Computed values

With mBEEF, we obtain for niobium molybdenum selenide (NbMoSe4) in C2/m, no. 12 (remark: doubtful: it includes the strain energy of another functional's geometry) a formation energy of -0.69 eV per atom.
Calculations on the (101) surface of RhPd5 in P4/mmm (5.3 Å film) with AM05 (remark: doubtful: it includes the strain energy of another functional's geometry) yield a surface energy of 2.11 J/m².
Calculations on lanthanum scandium platinum silicide (La2ScPt3Si4) in P-4m2, no. 115 with HSE06 yield a density of states within about 0.4 eV of the Fermi level of 0.330 states/eV per atom.
With r2SCAN, we obtain for calcium indium oxide (Ca3InO) in Pm-3m, no. 221 a density of states within about 0.4 eV of the Fermi level of 0.507 states/eV per atom.
Calculations on the (11-20) surface of HfZrN in P3m1 (14.5 Å film) with r2SCAN+SOC yield a work function of 3.08 eV.
With HISS+SOC, we obtain for GeC in P-6m2, no. 187 a calculated widest gap near the Fermi level of 1.583 eV and a calculated gap between filled and empty levels of 1.583 eV.
Calculations on the (010) surface of Cd3Se2Te in Cc (7.6 Å film) with HISS yield an electron affinity of 3.89 eV.
With PBEsol, we obtain for sodium ruthenium oxide (NaRuO3) in C2/m, no. 12 a volume of 11.8 Å³ per atom.
With PBEsol, we obtain for LuSeH in P-6m2, no. 187 an elastic constant C44 of 80.09 GPa, a Poisson's ratio (Hill average) of 0.183, a longitudinal speed of sound in a polycrystal of 4.564 km/s, a transverse speed of sound in a polycrystal of 2.843 km/s and an elastic Debye temperature of 378.5 K.
Calculations on a thin (100)-oriented layer of EuZnSbF (~8 Å thick, outermost Sb replaced by P) with HSE06 yield a largest spin moment on one atom of 6.837 μB.
Calculations on a neutral Pt vacancy (site 2 of 3) in Mg2Pt5Au in Pbam (32-atom cell, from the pure elements) with r2SCAN-L (remark: doubtful: it includes the strain energy of another functional's geometry) yield a formation energy of 1.25 eV.
Calculations on iron nickel phosphide (FeNi5P) in P4/mmm, no. 123 with mBEEF yield a magnetic moment of 0.72 μB per atom.
With MACE-MPA-0 (machine-learned potential), we obtain for Ga2SiS in I-42d, no. 122 a bulk modulus of 63 GPa.
With mBEEF, we obtain for a C-for-N substitution in lithium gold nitride (Li7AuN2) in Cmmm, no. 65 (site fraction 1/12) a net spin moment of the cell of 1 μB and a largest spin moment on one atom of 0.420 μB.
Calculations on an Y-for-Ca substitution in calcium titanium fluoride (CaTiF6) in C2/m, no. 12 (site fraction 1/4) with BEEF-vdW yield a calculated widest gap near the Fermi level of 4.722 eV and a calculated gap between filled and empty levels of 0.000 eV.
With BEEF-vdW, we obtain for La substituting for Sr in Sr2Ag4GaSn3 in C222 (1 in 6) a substitution energy of -0.37 eV.